Computed values

Ti$_{5}$Ga$_{3}$ (space group #193) / DFT (r2SCAN) / mean atoms-in-molecules (AIM) charge on Ti: 1.07 e / mean atoms-in-molecules (AIM) charge on Ga: -1.78 e